Computed values

trigonal ScHf3O2S2 (P3m1, #156) by r2SCAN → DOS within ~0.2 eV of E_F 0.551 states/eV per atom
orthorhombic ordered PbGe0.5Sn0.5 (Pmm2, #25), at 3 GPa by mBEEF → DOS within ~0.2 eV of E_F 0.206 states/eV per atom
tetragonal FeCoNi (I4mm, #107) by PBEsol+SOC → DOS within ~0.2 eV of E_F 1.134 states/eV per atom, maximum spin magnetic moment on a single atom 2.507 μB, highest atom-resolved orbital moment m_L in absolute value 0.083 μB
rhombohedral ordered Sn0.5Ge0.5 (R-3m, #166) by PBEsol → DOS within ~0.2 eV of E_F 0.182 states/eV per atom, mean Fermi speed 5.400 10⁵ m/s